{"compound": "MgZnSe2", "space_group": "No. 115", "system": "Au in an interstitial position (Au_i), ordered alloy", "method": "r2SCAN+rVV10", "gold Bader net charge at a total defect charge of +1 [e]": -0.13, "gold Bader net charge at a total defect charge of -1 [e]": -1.09}
{"compound": "cubic La2O3", "space_group": "No. 206", "system": "Au in an interstitial position (Au_i)", "method": "r²SCAN", "remark": "the guest may have taken a host atom's site", "gold Bader net charge at a total defect charge of -1 [e]": -0.66}
{"compound": "Pb2ZrTiO6", "space_group": "R3m", "system": "Au on Zr's site", "method": "r²SCAN", "gold Bader net charge at a total defect charge of +1 [e]": 1.70, "gold Bader net charge at a total defect charge of -3 [e]": 0.41}
{"compound": "ferroelectric LiTaO3", "space_group": "R3c", "system": "Au on Ta's site", "method": "r²SCAN", "remark": "this charge state isn't settled", "gold Bader net charge at a total defect charge of +4 [e]": 1.77, "gold Bader net charge at a total defect charge of -2 [e]": 1.31}